Relaxed structures from a DFT study of interstitial O at the C core of the Lomer edge dislocation in SiC (F-43m)

They can include metastable forms and reference structures, such as a clean host or a free molecule. Learned potentials proposed many of the starting structures, and made any amorphous part.

The defect in the dipole's cell (C280OSi280, charge +2), relaxed in r2SCAN:
561
Lattice="15.3561 -15.482 -1.5404 15.3562 15.482 1.5401 0 0 12.3218" pbc="T T T"
Si 15.323 -13.821 0.002
C 13.917 -12.658 0.001
C 16.973 -12.726 0.001
Si 15.751 -9.4 0
Si 18.832 -9.44 0
Si 12.74 -9.327 0
Si 9.731 -9.214 0
C 20.435 -8.35 0
C 14.277 -8.27 -0.001
C 17.315 -8.305 0
C 8.19 -8.198 0
C 11.272 -8.212 0
Si 6.651 -5.164 0.001
Si 9.728 -5.164 0
Si 12.735 -5.076 -0.001
Si 15.731 -4.99 -0.001
Si 18.824 -4.949 -0.001
Si 21.991 -4.879 -0.012
Si 25.167 -4.922 0.017
C 8.19 -4.178 0
C 5.181 -4.06 0.002
C 11.199 -4.06 -0.001
C 14.161 -3.904 -0.001
C 17.211 -3.854 -0.003
C 20.343 -3.782 -0.008
C 26.788 -3.808 0.004
C 23.619 -3.743 0.007
Si 7.036 -1.043 0.001
Si 9.337 -1.042 0
Si 4.188 -0.675 0.002
Si 12.181 -0.673 -0.001
Si 1.141 -0.581 0.002
Si 15.222 -0.574 -0.001
Si 18.304 -0.493 0.006
Si 28.753 -0.518 0.002
Si 25.558 -0.387 -0.006
Si 21.386 -0.254 0.049
C 15.073 -14.906 1.542
Si 14.078 -11.57 1.541
Si 17.129 -11.632 1.541
C 18.763 -10.56 1.541
C 15.666 -10.493 1.54
C 12.676 -10.383 1.539
Si 8.19 -7.186 1.54
Si 11.275 -7.192 1.54
Si 14.29 -7.201 1.54
Si 17.328 -7.192 1.54
Si 20.441 -7.199 1.539
Si 23.55 -7.209 1.542
C 6.643 -6.178 1.541
C 9.738 -6.179 1.54
C 12.78 -6.121 1.539
C 15.787 -6.082 1.539
C 18.868 -6.071 1.539
C 21.995 -6.028 1.537
Si 8.188 -3.176 1.541
Si 5.252 -3.019 1.542
Si 11.124 -3.019 1.539
Si 14.034 -2.82 1.539
Si 17.087 -2.755 1.538
Si 20.249 -2.659 1.533
Si 26.849 -2.677 1.539
Si 23.562 -2.534 1.517
C 6.771 -2.05 1.542
C 9.605 -2.049 1.54
C 3.935 -1.756 1.542
C 12.44 -1.754 1.539
C 15.455 -1.662 1.538
C 18.545 -1.599 1.535
C 28.54 -1.613 1.541
C 21.746 -1.46 1.518
C 25.329 -1.487 1.537
Si 6.244 1.44 1.542
Si 10.126 1.441 1.54
Si 3.058 1.601 1.542
Si 13.309 1.605 1.54
Si 16.394 1.674 1.543
Si 27.653 1.75 1.54
Si 22.246 2.09 1.542
Si 24.826 2.064 1.534
C 8.187 2.411 1.541
C 4.785 2.656 1.541
C 11.587 2.656 1.541
C 14.75 2.761 1.541
C 17.791 2.85 1.549
C 26.379 3.033 1.538
C 20.694 3.055 1.545
C 23.545 3.317 1.539
Si 6.625 5.948 1.541
Si 9.755 5.946 1.542
Si 12.904 6.038 1.542
Si 15.979 6.087 1.543
Si 18.991 6.163 1.541
Si 22.003 6.272 1.54
C 8.192 7.11 1.542
C 11.306 7.123 1.543
C 14.419 7.175 1.543
C 17.455 7.216 1.542
C 20.463 7.272 1.541
Si 19.002 10.406 1.542
Si 12.936 10.52 1.546
Si 16.012 10.488 1.543
C 14.536 11.619 1.542
C 17.577 11.576 1.542
Si 19.397 1.793 1.559
Si 15.321 -13.822 3.082
C 13.917 -12.658 3.081
C 16.972 -12.726 3.081
Si 15.752 -9.399 3.081
Si 18.832 -9.439 3.08
Si 12.74 -9.328 3.081
Si 9.732 -9.213 3.081
C 14.277 -8.27 3.08
C 17.315 -8.304 3.08
C 20.435 -8.348 3.08
C 8.191 -8.197 3.081
C 11.273 -8.212 3.081
Si 6.65 -5.163 3.081
Si 9.728 -5.164 3.081
Si 12.736 -5.076 3.08
Si 15.731 -4.989 3.079
Si 18.821 -4.945 3.079
Si 21.968 -4.873 3.077
Si 25.126 -4.881 3.08
C 8.189 -4.178 3.081
C 5.179 -4.06 3.082
C 11.199 -4.059 3.079
C 14.163 -3.904 3.079
C 17.212 -3.855 3.078
C 20.336 -3.783 3.076
C 26.755 -3.793 3.082
C 23.544 -3.684 3.072
Si 7.036 -1.042 3.082
Si 9.338 -1.042 3.08
Si 4.185 -0.675 3.082
Si 12.188 -0.673 3.08
Si 1.135 -0.582 3.083
Si 15.237 -0.577 3.079
Si 18.343 -0.509 3.079
Si 28.74 -0.52 3.082
Si 21.541 -0.365 3.076
Si 25.543 -0.373 3.08
C 5.905 0.38 3.082
C 10.469 0.381 3.08
C 2.805 0.518 3.082
C 13.567 0.521 3.079
C 16.654 0.584 3.079
C 19.747 0.685 3.08
C 27.33 0.667 3.081
C 22.723 1.067 3.078
C 24.356 1.06 3.081
Si 8.187 3.583 3.081
Si 4.912 3.764 3.082
Si 11.462 3.764 3.081
Si 14.598 3.854 3.082
Si 17.643 3.93 3.086
Si 20.606 4.103 3.083
Si 26.479 4.087 3.08
Si 23.545 4.28 3.08
C 6.598 4.785 3.081
C 9.777 4.784 3.082
C 12.968 4.92 3.083
C 16.059 4.998 3.084
C 19.052 5.11 3.083
C 22.016 5.268 3.081
C 25.076 5.263 3.081
Si 11.308 8.267 3.088
Si 14.411 8.286 3.084
Si 17.446 8.284 3.082
Si 20.46 8.293 3.081
C 9.764 9.427 3.093
C 12.876 9.4 3.086
C 15.949 9.397 3.083
C 18.956 9.362 3.082
Si 14.647 12.72 3.082
Si 17.698 12.659 3.082
C 16.276 13.814 3.082
C 15.073 -14.906 4.622
Si 14.078 -11.57 4.622
Si 17.129 -11.632 4.621
C 18.763 -10.559 4.621
C 15.666 -10.493 4.621
C 12.676 -10.383 4.622
Si 8.19 -7.185 4.621
Si 11.275 -7.191 4.621
Si 14.29 -7.201 4.62
Si 17.328 -7.192 4.62
Si 20.438 -7.198 4.62
Si 23.544 -7.203 4.621
C 6.643 -6.178 4.622
C 9.737 -6.178 4.621
C 12.78 -6.121 4.62
C 15.787 -6.082 4.62
C 18.867 -6.07 4.62
C 21.989 -6.028 4.62
Si 8.188 -3.176 4.621
Si 5.251 -3.019 4.622
Si 11.125 -3.019 4.62
Si 14.036 -2.82 4.619
Si 17.091 -2.755 4.619
Si 20.252 -2.664 4.619
Si 26.837 -2.671 4.622
Si 23.545 -2.537 4.621
C 6.771 -2.05 4.622
C 9.605 -2.049 4.62
C 3.933 -1.756 4.622
C 12.442 -1.754 4.62
C 15.459 -1.663 4.619
C 18.553 -1.604 4.619
C 28.534 -1.613 4.622
C 21.766 -1.475 4.62
C 25.32 -1.483 4.622
Si 6.243 1.44 4.622
Si 10.129 1.44 4.62
Si 3.057 1.601 4.622
Si 13.315 1.603 4.62
Si 16.406 1.668 4.619
Si 27.653 1.75 4.622
Si 19.429 1.763 4.619
Si 22.252 2.08 4.619
Si 24.831 2.073 4.622
C 8.187 2.411 4.621
C 4.784 2.656 4.622
C 11.589 2.655 4.62
C 14.757 2.758 4.62
C 17.809 2.836 4.62
C 20.702 3.048 4.62
C 26.383 3.037 4.621
C 23.544 3.316 4.621
Si 6.624 5.949 4.621
Si 9.753 5.947 4.622
Si 12.902 6.038 4.623
Si 15.977 6.09 4.622
Si 18.991 6.165 4.621
Si 22.004 6.273 4.621
C 8.189 7.113 4.622
C 11.303 7.123 4.625
C 14.417 7.177 4.623
C 17.454 7.217 4.622
C 20.463 7.274 4.622
Si 18.998 10.407 4.622
Si 12.916 10.53 4.622
Si 16.003 10.491 4.622
C 14.522 11.621 4.622
C 17.571 11.576 4.622
Si 15.323 -13.821 6.162
C 13.917 -12.658 6.162
C 16.973 -12.726 6.161
Si 15.751 -9.4 6.161
Si 18.832 -9.439 6.161
Si 12.739 -9.327 6.162
Si 9.731 -9.214 6.162
C 14.277 -8.27 6.16
C 17.315 -8.304 6.16
C 20.434 -8.348 6.161
C 8.19 -8.198 6.161
C 11.272 -8.212 6.161
Si 6.65 -5.163 6.162
Si 9.728 -5.164 6.161
Si 12.736 -5.075 6.16
Si 15.731 -4.989 6.16
Si 18.821 -4.945 6.161
Si 21.969 -4.873 6.164
Si 25.126 -4.881 6.162
C 8.189 -4.178 6.161
C 5.179 -4.06 6.163
C 11.199 -4.059 6.16
C 14.163 -3.903 6.16
C 17.212 -3.855 6.16
C 20.336 -3.783 6.163
C 26.755 -3.793 6.162
C 23.544 -3.684 6.169
Si 7.036 -1.042 6.162
Si 9.338 -1.042 6.16
Si 4.185 -0.675 6.162
Si 12.187 -0.673 6.16
Si 1.135 -0.582 6.163
Si 15.237 -0.577 6.159
Si 18.343 -0.509 6.159
Si 28.74 -0.52 6.163
Si 21.541 -0.365 6.163
Si 25.543 -0.373 6.164
C 5.905 0.38 6.162
C 10.469 0.381 6.16
C 2.805 0.518 6.162
C 13.567 0.52 6.16
C 16.654 0.584 6.16
C 19.747 0.685 6.159
C 27.33 0.667 6.163
C 22.723 1.067 6.161
C 24.356 1.06 6.163
Si 8.187 3.582 6.161
Si 4.912 3.764 6.162
Si 11.461 3.763 6.16
Si 14.599 3.854 6.159
Si 17.643 3.929 6.154
Si 20.606 4.103 6.157
Si 26.479 4.087 6.164
Si 23.545 4.28 6.161
C 6.598 4.786 6.161
C 9.777 4.784 6.161
C 12.969 4.918 6.16
C 16.059 4.997 6.158
C 19.052 5.11 6.159
C 22.016 5.268 6.16
C 25.076 5.263 6.161
Si 11.298 8.278 6.162
Si 14.406 8.289 6.162
Si 17.443 8.285 6.162
Si 20.459 8.294 6.161
C 9.744 9.449 6.161
C 12.867 9.406 6.162
C 15.945 9.399 6.162
C 18.954 9.362 6.163
Si 14.641 12.721 6.163
Si 17.695 12.66 6.163
C 16.272 13.814 6.163
C 15.078 -14.905 7.702
Si 14.077 -11.57 7.703
Si 17.129 -11.632 7.702
C 18.763 -10.56 7.701
C 15.666 -10.493 7.701
C 12.674 -10.384 7.702
Si 8.189 -7.186 7.701
Si 11.275 -7.191 7.701
Si 14.29 -7.201 7.701
Si 17.328 -7.192 7.701
Si 20.441 -7.199 7.702
Si 23.55 -7.209 7.7
C 6.643 -6.179 7.702
C 9.737 -6.179 7.701
C 12.78 -6.121 7.7
C 15.787 -6.082 7.7
C 18.868 -6.072 7.7
C 21.995 -6.028 7.704
Si 8.188 -3.176 7.701
Si 5.252 -3.019 7.702
Si 11.124 -3.019 7.7
Si 14.034 -2.82 7.7
Si 17.088 -2.755 7.701
Si 20.249 -2.659 7.706
Si 26.849 -2.677 7.704
Si 23.562 -2.534 7.724
C 6.771 -2.05 7.702
C 9.605 -2.049 7.701
C 3.935 -1.756 7.703
C 12.44 -1.754 7.7
C 15.455 -1.662 7.701
C 18.545 -1.599 7.703
C 28.54 -1.613 7.704
C 21.746 -1.46 7.722
C 25.329 -1.487 7.706
Si 6.244 1.44 7.702
Si 10.126 1.441 7.7
Si 3.058 1.601 7.702
Si 13.309 1.605 7.699
Si 16.395 1.674 7.696
Si 27.654 1.75 7.704
Si 19.397 1.793 7.679
Si 22.246 2.09 7.696
Si 24.826 2.064 7.709
C 8.187 2.411 7.701
C 4.785 2.656 7.702
C 11.586 2.656 7.7
C 14.75 2.761 7.7
C 17.792 2.849 7.691
C 26.38 3.033 7.704
C 20.694 3.054 7.695
C 23.545 3.317 7.702
Si 6.624 5.949 7.701
Si 9.753 5.947 7.7
Si 12.902 6.038 7.699
Si 15.978 6.088 7.699
Si 18.99 6.163 7.699
Si 22.003 6.272 7.701
C 8.189 7.113 7.7
C 11.303 7.123 7.697
C 14.417 7.176 7.7
C 17.454 7.216 7.701
C 20.462 7.273 7.701
Si 18.998 10.407 7.702
Si 12.916 10.529 7.702
Si 16.003 10.491 7.702
C 14.522 11.621 7.703
C 17.571 11.576 7.703
Si 15.323 -13.821 9.243
C 13.916 -12.658 9.242
C 16.973 -12.726 9.242
Si 15.751 -9.4 9.241
Si 18.832 -9.441 9.241
Si 12.739 -9.327 9.242
Si 9.731 -9.213 9.242
C 20.435 -8.35 9.241
C 14.277 -8.27 9.24
C 17.315 -8.305 9.241
C 8.19 -8.198 9.241
C 11.272 -8.212 9.241
Si 6.651 -5.164 9.242
Si 9.728 -5.164 9.241
Si 12.735 -5.076 9.24
Si 15.731 -4.99 9.24
Si 18.824 -4.949 9.241
Si 25.167 -4.922 9.225
C 8.19 -4.179 9.242
C 5.181 -4.06 9.243
C 11.199 -4.06 9.24
C 14.161 -3.904 9.24
C 17.211 -3.854 9.242
C 20.343 -3.782 9.247
C 26.788 -3.808 9.239
C 23.618 -3.743 9.234
Si 7.036 -1.043 9.242
Si 9.337 -1.042 9.241
Si 4.188 -0.675 9.243
Si 12.181 -0.673 9.24
Si 1.141 -0.581 9.243
Si 15.222 -0.574 9.239
Si 18.304 -0.493 9.232
Si 28.753 -0.518 9.243
Si 25.558 -0.387 9.249
Si 21.386 -0.254 9.189
C 5.906 0.381 9.242
C 10.465 0.382 9.241
C 2.808 0.519 9.243
C 13.558 0.523 9.24
C 16.632 0.592 9.239
C 19.677 0.737 9.212
C 27.335 0.666 9.243
C 24.339 1.037 9.246
C 22.691 1.074 9.241
Si 8.187 3.583 9.241
Si 4.912 3.764 9.242
Si 11.46 3.764 9.24
Si 14.595 3.855 9.239
Si 17.64 3.93 9.236
Si 20.602 4.101 9.238
Si 26.476 4.086 9.244
Si 23.543 4.28 9.242
C 6.598 4.786 9.241
C 9.777 4.784 9.24
C 12.967 4.921 9.24
C 16.057 4.997 9.24
C 19.049 5.109 9.24
C 22.013 5.267 9.241
C 25.075 5.263 9.242
Si 11.308 8.266 9.235
Si 14.411 8.285 9.24
Si 17.445 8.283 9.241
Si 20.459 8.293 9.241
C 9.764 9.427 9.23
C 12.876 9.399 9.239
C 15.949 9.397 9.242
C 18.956 9.361 9.242
Si 14.647 12.72 9.243
Si 17.698 12.659 9.243
C 16.276 13.814 9.243
Si 21.991 -4.879 9.253
C 15.078 -14.905 10.784
Si 14.077 -11.57 10.783
Si 17.129 -11.632 10.783
C 18.763 -10.56 10.782
C 15.666 -10.493 10.782
C 12.674 -10.384 10.781
Si 8.19 -7.186 10.782
Si 11.275 -7.191 10.782
Si 14.29 -7.201 10.781
Si 17.328 -7.193 10.781
Si 20.441 -7.202 10.781
C 6.643 -6.179 10.782
C 9.737 -6.179 10.781
C 12.78 -6.121 10.781
C 15.788 -6.083 10.78
C 18.87 -6.074 10.781
C 22 -6.039 10.781
Si 8.188 -3.177 10.782
Si 5.255 -3.02 10.783
Si 11.121 -3.019 10.781
Si 14.025 -2.82 10.78
Si 17.061 -2.75 10.78
Si 20.155 -2.657 10.78
Si 23.888 -2.685 10.782
Si 26.944 -2.687 10.783
C 6.773 -2.05 10.783
C 9.603 -2.049 10.781
C 3.941 -1.755 10.783
C 12.434 -1.753 10.781
C 15.438 -1.66 10.78
C 18.499 -1.583 10.78
C 28.587 -1.615 10.783
O 22.827 -1.458 10.781
C 25.474 -1.53 10.782
C 21.397 -1.249 10.78
Si 6.244 1.44 10.783
Si 10.124 1.442 10.781
Si 3.059 1.601 10.783
Si 13.306 1.606 10.781
Si 16.388 1.676 10.78
Si 27.652 1.749 10.783
Si 19.393 1.794 10.78
Si 22.24 2.086 10.78
Si 24.817 2.06 10.783
C 8.187 2.411 10.782
C 4.785 2.656 10.782
C 11.585 2.657 10.781
C 14.747 2.762 10.781
C 17.788 2.848 10.781
C 26.374 3.029 10.782
C 20.69 3.053 10.781
C 23.54 3.316 10.782
Si 6.625 5.948 10.782
Si 9.755 5.946 10.781
Si 12.903 6.038 10.781
Si 15.979 6.087 10.781
Si 18.99 6.162 10.781
Si 22.002 6.271 10.781
C 8.192 7.11 10.781
C 11.306 7.123 10.78
C 14.419 7.175 10.781
C 17.455 7.215 10.782
C 20.462 7.272 10.782
Si 19.002 10.406 10.783
Si 12.936 10.52 10.779
Si 16.012 10.488 10.782
C 14.537 11.619 10.783
C 17.577 11.576 10.783
C 5.907 0.381 12.323
C 10.465 0.382 12.321
C 2.808 0.519 12.324
C 13.558 0.523 12.321
C 16.632 0.592 12.322
C 19.676 0.737 12.349
C 27.335 0.666 12.322
C 24.339 1.036 12.319
C 22.691 1.074 12.321
Si 8.187 3.583 12.322
Si 4.912 3.764 12.323
Si 11.46 3.764 12.322
Si 14.595 3.855 12.322
Si 17.64 3.93 12.325
Si 20.602 4.101 12.323
Si 26.476 4.086 12.321
Si 23.543 4.28 12.321
C 6.599 4.785 12.322
C 9.778 4.784 12.322
C 12.967 4.921 12.322
C 16.057 4.997 12.323
C 19.05 5.109 12.323
C 22.013 5.267 12.322
C 25.075 5.263 12.322
Si 8.2 8.269 12.322
Si 11.312 8.266 12.323
Si 14.414 8.284 12.323
Si 17.447 8.282 12.323
Si 20.46 8.292 12.322
C 9.769 9.427 12.322
C 12.88 9.399 12.323
C 15.952 9.397 12.323
C 18.957 9.361 12.323
Si 14.677 12.719 12.324
Si 17.709 12.659 12.323
C 16.292 13.815 12.324
